Simulation summary

We ran r2SCAN on a Re atom occupying a Ta lattice site (ReTa) in TaCr2 (#227) (1 of 8 replaced) and found that its ΔE_sub is 0.73 eV. When a Si atom occupying a Ge lattice site (SiGe) in Y4Ge2N (#139) (1 of 10 replaced) is calculated with MACE-MPA-0 (machine-learned potential), the ΔE_sub is 0.16 eV. When an Au atom occupying a Ni lattice site (AuNi) in inverse spinel nickel ferrite (#74) (1 of 4 replaced) is calculated with r²SCAN+rVV10 (remark: doubtful: it includes the strain energy of another functional's geometry), the ΔE_sub is 3.93 eV. When a Pd atom occupying a Co lattice site (PdCo) in Ti2Co6B (#225) (1 of 24 replaced) is calculated with r²SCAN+rVV10 (remark: doubtful: it includes the strain energy of another functional's geometry), the ΔE_sub is 0.13 eV. We ran r2SCAN on a Ti atom occupying a Sn lattice site (TiSn) in L12 Pd3Sn (#221) (1 of 8 replaced) and found that its ΔE_sub is -0.59 eV. When a Bi atom occupying a Ge lattice site (BiGe) (site 6 of 6) in SnSi6CGe6 (#8) (1 of 18 replaced) is calculated with HSE06, the ΔE_sub is 1.24 eV. We ran PBEsol on a Se atom occupying an O lattice site (Se_O) (1-fold site) in orthorhombic vanadium pentoxide (#59) (1 of 20 replaced) and found that its ΔE_sub is 3.14 eV. When a Cd atom occupying a Ga lattice site (CdGa) in Au2GaSn2 (#36) (1 of 6 replaced) is calculated with MACE-MPA-0 (machine-learned potential), the ΔE_sub is 0.26 eV. We ran SOGGA on Hf substituting for Zr (17-fold site) in Zr5Ga3O (P63/mcm) (1 in 20) (remark: doubtful: it includes the strain energy of another functional's geometry) and found that its ΔE_sub is 0.18 eV. We ran r2SCAN on Zr substituting for Bi (site 1 of 2) in rhombohedral BaBiO3 (R-3) (1 in 8) and found that its ΔE_sub is -7.50 eV. When a Mo atom occupying a Ni lattice site (MoNi) in trirutile-type nickel tantalate (1 of 4 replaced) is calculated with r2SCAN, the ΔE_sub is 0.26 eV. We ran PET-MAD-S 1.6 (machine-learned potential) on Cl substituting for B in Ta3B2 (P4/mbm) (1 in 12) and found that its ΔE_sub is 3.64 eV. When Si substituting for P in RbKAuP (Ama2) (1 in 8) is calculated with r2SCAN, the ΔE_sub is 1.69 eV. When a Mo atom occupying a Nb lattice site (MoNb) in TaNb2C2 (#166) (1 of 14 replaced) is calculated with PBEsol, the ΔE_sub is 0.79 eV. We ran r2SCAN on a Zn atom occupying an Al lattice site (ZnAl) (5-fold site) in LaCoAl6 (#123) (1 of 24 replaced) and found that its ΔE_sub is -0.21 eV. When a Ga atom occupying an Al lattice site (GaAl) (next to 8 Al and 4 Nb) in Ti2NbAl5 (#139) (1 of 25 replaced) is calculated with PET-OMat-S (machine-learned potential), the ΔE_sub is 0.14 eV.